Calculated properties

According to r²SCAN, tetragonal YScMg6 (P4/mmm) has an Y 4d projected DOS at the Fermi level (states/eV per Y atom) of 2.18 and a Sc 3d projected DOS at the Fermi level (states/eV per Sc atom) of 2.20.

At the r²SCAN level, rhombohedral LaRhSi2 (R-3m) shows a (ρλ)_max (worst transport axis) of 30.4 ×10⁻¹⁶ Ω m².

At the r²SCAN+rVV10 level, C16H8F6O6S2 (P-1) shows a minimum C–H interatomic distance of 1.08 angstrom, a minimum C–F interatomic distance of 1.33 angstrom, a shortest C–C distance of 1.36 angstrom, a minimum C–O interatomic distance of 1.42 angstrom and a minimum O–S interatomic distance of 1.42 angstrom.

At the r²SCAN level, hexagonal calcium hydroxychloride (Ca(OH)Cl) (P63mc) shows a me* in the ab plane of 0.43 m₀ and a c-axis electron effective mass of 0.43 m₀.